According to r2SCAN+rVV10, GaCdBa3 in Cmcm has a bulk modulus K of 17 GPa. According to r²SCAN, Mo4ZrHf in F-43m has a bulk modulus K of 201 GPa.